crystal  system  method  remark  harmonic wavenumber of the band's lowest mode [cm-1]  harmonic wavenumber of the band's highest mode [cm-1]
a-SiO₂ terminated by OH at an areal density of 4.1 nm⁻²  band of the antisymmetric C-H stretch of CH3 bonded to C (4 modes per cell) at the reacting site after the step O-H* + SiMe3(NEt2) → O-SiMe2(NEt2)* + CH4, A_cell = 1.5 nm²  r2SCAN+rVV10  such values missed their lab check in r2SCAN+rVV10; one small patch, and a learned potential made the glass; the product may have lower forms  3095  3123
bare Ru(0001)  band of the skeletal bend at C bonded to two C and O (mixed with the rock of CH3 bonded to C; the 2nd highest in wavenumber of 4 such; 2 modes per cell) at the reacting site after the step Cu(acac)2 → Cu(acac)* + acac*, 1.0 nm² cell  r2SCAN+rVV10  such values missed their lab check in r2SCAN+rVV10; the product may have lower forms  494  520